Computed values

LDA gives the Ca3MgIn (001) surface in Cmcm (film 8.2 angstroms in thickness) (remark: doubtful: it includes the strain energy of another functional's geometry) a surface formation energy of 0.69 J/m^2.
r2SCAN predicts that a neutral Si-on-Ni antisite (site 2 of 3) in La2Ni4AgSi3 in P-4m2 (30-atom cell, from the pure elements) has a ΔE_f of 0.44 eV.
optB88-vdW gives a neutral H interstitial in ScTl2BiS4 in P2/m (32-atom cell, from the pure elements) (remark: doubtful: it includes the strain energy of another functional's geometry) a ΔE_f of 1.63 eV.
r2SCAN+D3(BJ) predicts that a neutral Ge vacancy (next to 3 Si and 1 Sn) in Sn4Si3Ge5 in P3m1 (36-atom cell, from the pure elements) (remark: doubtful: it includes the strain energy of another functional's geometry) has a ΔE_f of 2.02 eV.
vdW-DF-cx gives the AuAg (001) surface in Pmma (film 15.0 angstroms in thickness) (remark: doubtful: it includes the strain energy of another functional's geometry) a surface formation energy of 1.41 J/m^2.
revTPSS gives a 2D sheet of ReSTe in P-1 (2L) an EA of 4.04 eV.
PBEsol predicts that Si incorporated on the Bi sublattice (SiBi) in Gd3Au3Bi4 in I-43d (sublattice concentration 1/16) has an a-axis length of 10.02 Å, an average distance from the impurity site to the 3 nearest atoms of 2.500 Å and a per-atom volume change ΔV/V_0 of -1.085 %.
r2SCAN predicts that a neutral Y vacancy (VY) in Y3Ir2NiAl3 in P31m (27-atom supercell) has an average DOS within approximately ±0.4 eV of the Fermi level of 0.569 states/eV per atom.
LDA predicts that a neutral In vacancy (VIn) (site 2 of 5) in In5AsSb4 in Cm (30-site supercell, all Δμ = 0 relative to the elemental phases) (remark: doubtful: it includes the strain energy of another functional's geometry) has a ΔE_f of 2.71 eV.
PET-MAD-S 1.6 (machine-learned potential) predicts that Ca4MgTe5 in R-3m has a G_VRH of 26.19 GPa, a Hill-averaged Young's modulus of 65.00 GPa, a C11 of 73.51 GPa, a C12 of 24.62 GPa, a C13 of 26.87 GPa and a C33 of 72.97 GPa.
r2SCAN gives Cd incorporated on the In sublattice (CdIn) in Ti4InN in P2_1/m (sublattice concentration 1/4) an energy of substitution of 0.61 eV.
r2SCAN gives the VMo3 (010) surface in Immm (film 4.4 angstroms in thickness) a mean nearest-neighbor separation of 2.512 Å, a film thickness measured between the outermost atomic centers of 2.070 Å and a shortest nearest-neighbor distance of 2.474 Å.
HISS gives a sheet of InGaTe2 in P-3m1 (1 layer) a computed band gap E_g of 2.33 eV.
PBEsol0 predicts that Co incorporated on the vanadium sublattice (Co(V)) in Ta2VO6 in P4_2/mnm (sublattice concentration 1/4) (remark: not the ground state) has a computed width of the largest electronic gap close to E_F of 1.982 eV, a computed gap between the highest occupied and lowest unoccupied levels of 1.982 eV, a total magnetic moment per cell of 12 Bohr magnetons and a max. atomic spin moment m_s of 2.706 Bohr magnetons.
r2SCAN gives a neutral Ti vacancy (VTi) in Ti2TaB6 in P-31m (54-atom supercell) an average DOS within approximately ±0.4 eV of the Fermi level of 0.175 states/eV per atom.
MACE-MPA-0 (machine-learned potential) predicts that a neutral N vacancy (VN) (next to 1 Ga, 4 Sc and 1 Y) in Y2Sc5GaN8 in C222 (32-site supercell, all Δμ = 0 relative to the elemental phases) has a ΔE_f of 2.13 eV.